Crystal  Symmetry  System  Method  Remark  Result  expt.
Al1 Cu1 Pt2  P4/mmm, no. 123  +1.5% [110] uniaxial strain  MACE-MPA-0 (machine-learned potential)  -  E_strain 2.118 meV/atom; applied uniaxial stress (σ > 0 for tension) 3.104 GPa  -
ordered Sn0.125Ge0.875  Pmm2, no. 25  -  r²SCAN+SOC  doubtful: it includes the strain energy of another functional's geometry  ΔHf 0.0 eV per atom  -
Ba2PbTiO6  P4/mmm  -  MACE-MPA-0 (machine-learned potential)  -  bulk modulus K 123 GPa  -
c-BN  -  -  PBE+D3  -  bulk modulus K 379 GPa  bulk modulus = 400 GPa (zinc blende, 300 K)